Computed values

Within GW (G0W0@PBE), rock-salt MgSe in Fm-3m (+1.8% shear strain between [110] and [001]) is found to have a calculated smallest direct gap of 3.764 eV. As measured, unstrained MgSe (zincblende, F-43m) has a band gap of 4.0 eV.
Within PBEsol0, Be<sub>2</sub>SSe in P-4m2 (+1% biaxial strain in the (100) plane) is found to have a calculated smallest direct gap of 4.210 eV.
Within r2SCAN, Zn2AlBiO6 in R3 is found to have a calculated smallest direct gap of 1.534 eV.
Within HSE06, SrMg<sub>2</sub>Bi<sub>2</sub> in P-3m1 is found to have a calculated smallest direct gap of 1.103 eV.